Formula & Symmetry & Case & Theory & Work function [eV] \\
\hline
Hf2Pd & I4/mcm & (321) surface & r2SCAN meta-GGA & 3.92 \\
Ho2ZnSb4 & P-4m2 & (113) surface & r2SCAN meta-GGA & 4.35 \\
HfZnAl2 & Cmcm & (010) surface & r2SCAN meta-GGA & 4.13 \\
Hf$_{2}$AsTe$_{2}$ & R$\bar{3}$m & (0001) surface & r2SCAN meta-GGA & 4.84 \\
PtGd$_{3}$ & Pnma & (010) surface & r2SCAN meta-GGA & 2.63 \\
Ir$_{2}$Mg$_{3}$P$_{2}$ & Cmcm & (010) surface & r2SCAN meta-GGA & 2.72 \\
TaHfN & P4/nmm & (210) surface & r2SCAN meta-GGA & 3.48 \\
Bi$_{2}$Hg & P$\bar{3}$m1 & (10$\bar{1}$3) surface & DFT (PBEsol) & 4.09 \\
niobium dioxide & P2$_{1}$/c & (011) surface & r2SCAN+rVV10 & 3.68 \\
ReSc$_{3}$O & C2/m & (001) surface & r2SCAN meta-GGA & 2.54 \\
PdCu5Al2 & P4/mmm & (110) surface & r2SCAN meta-GGA & 4.78 \\
Pt$_{2}$Mn & I4$_{1}$/amd & (116) surface & r2SCAN meta-GGA & 5.04 \\